Computed values

gas-phase negative ion formation via e⁻ + TiF2Cl → TiFCl + F⁻ | ωB97M-V//ωB97X-D3(BJ) (remark: not checked against measurements) | thermochemical threshold energy at 0 K: 2.84 eV
gas-phase dissociative electron attachment e⁻ + PO(OMe) → PO⁻ + OCH3 | CCSD(T)//ωB97X-D3(BJ) (remark: not checked against measurements) | thermochemical threshold energy at 0 K: 3.26 eV
the gas-phase ion-pair formation e⁻ + Te(vinyl)Cl → Te(vinyl)⁺ + Cl⁻ + e⁻ | r2SCAN-D4//ωB97X-D3(BJ) (remark: not checked against measurements) | thermochemical threshold energy at 0 K: 7.21 eV
the gas-phase dissociative ionization e⁻ + PEt → P + C2H5⁺ + 2 e⁻ | ωB97M-V//ωB97X-D3(BJ) (remark: not checked against measurements) | thermochemical threshold energy at 0 K: 10.64 eV
the gas-phase ion-pair formation e⁻ + SeO3 → SeO2⁺ + O⁻ + e⁻ | B2GP-PLYP-D3(BJ)//ωB97X-D3(BJ) (remark: not checked against measurements) | thermochemical threshold energy at 0 K: 12.37 eV
the gas-phase ion-pair formation e⁻ + Ti(tBu)Cl3 → Ti(tBu)Cl2⁺ + Cl⁻ + e⁻ | PBE0-D3(BJ)//ωB97X-D3(BJ) (remark: not checked against measurements) | thermochemical threshold energy at 0 K: 7.78 eV
gas-phase dissociative ionization e⁻ + InCpCl2 → InCl2 + Cp⁺ + 2 e⁻ | B2GP-PLYP-D3(BJ)//ωB97X-D3(BJ) (remark: not checked against measurements) | thermochemical threshold energy at 0 K: 10.49 eV
the gas-phase dissociative ionization e⁻ + c-C5HF7 → C5HF6 (SMILES F[C]1C(F)=CC(F)(F)C1(F)F) + F⁺ + 2 e⁻, parent molecule: 1,3,3,4,4,5,5-heptafluorocyclopentene | r2SCAN-D4//ωB97X-D3(BJ) | thermochemical threshold energy at 0 K: 21.80 eV
gas-phase dissociative ionization e⁻ + n-C3F7I → n-C3F7⁺ + I + 2 e⁻, parent molecule: heptafluoro-1-iodopropane | PBE0-D3(BJ)//ωB97X-D3(BJ) | thermochemical threshold energy at 0 K: 11.28 eV
gas-phase negative ion formation via e⁻ + AlO2 → AlO + O⁻ | PBE0-D3(BJ)//ωB97X-D3(BJ) (remark: not checked against measurements) | thermochemical threshold energy at 0 K: 2.36 eV
gas-phase ion-pair formation e⁻ + Et2S → CH3CH2SCH2⁺ + CH3⁻ + e⁻, parent molecule: diethyl sulfide | B2GP-PLYP-D3(BJ)//ωB97X-D3(BJ) (remark: not checked against measurements) | thermochemical threshold energy at 0 K: 10.21 eV
the gas-phase dissociative ionization e⁻ + SiFCl2 → SiFCl + Cl⁺ + 2 e⁻ | B2GP-PLYP-D3(BJ)//ωB97X-D3(BJ) (remark: not checked against measurements) | thermochemical threshold energy at 0 K: 15.64 eV